When a near-interface In vacancy at HfO₂ on In-terminated InAs(001) (1.0 Å into the InAs from interface 2, the lower cation-terminated (001) face of InAs against HfO2, at a site bonded to 2 As + 2 O) is calculated with HISS (remark: one site in one model; one charge is only metastable; includes a wider rearrangement of the stack; the same calculation in HSE06 missed its lab check), the transition level above valence band of InAs (-2/-3) is 0.82 eV.